Calculated properties

amorphous InGaZnO4 (cooled at 3 K/ps), O atom (bonded to 2 Ga and 1 Zn at 1.85 to 1.93 Å), defect-free, quenched sample 7 | HSE06 on r²SCAN geometries (remark: such values missed their lab check; a learned potential made the glass) | ¹⁷O quadrupole coupling C_Q (eQV_zz/h): 4.13 MHz
amorphous SiO<sub>2</sub> with 4.1×10¹⁴ OH/cm², reaction [C4H10O3P]* + Ru(tmm)(CO)3 → [C4H10O3P]Ru(tmm)(CO)2* + CO (Ru(tmm)(CO)3 = tricarbonyl(trimethylenemethane)ruthenium) at a full inhibitor layer of butylphosphonic acid (bound by BuPO3H2 + OH* → PC4H10O3* + H2O; 3.4 per nm²), A = 1.45 nm², P = 10 Pa | transition-state theory on ωB97M-V//r²SCAN+rVV10 (remark: not checked against measurements; one patch of a glass that a learned potential made; the slab has a lower form; with estimated vibrations) | Arrhenius activation energy of the gaseous product's desorption step, 250 °C: 0.35 eV | log10 of the rate coefficient for desorption of the gaseous product in s⁻¹ at 250 °C: 11.8